Calculated properties

Within r2SCAN+rVV10, a slab model of the orthorhombic Pbcn ZrO<sub>2</sub> (101) surface (free-standing, 5 cation layers) (orientation given in the axes of a 5.0 × 5.6 × 5.2 Å cell, both faces clean) (remark: not checked against measurements; the Pbcn crystal isn't quite a minimum; the film left that phase as it relaxed, and what it became depends on the search) is found to have an excess stress per face along the cell's 5.62 Å edge (positive if tensile) of 3.32 N/m, an excess stress per face perpendicular to the cell's 5.62 Å edge (positive if tensile) of 5.07 N/m and a magnitude of the shear excess stress per face along the cell's 5.62 Å edge of 0.09 N/m.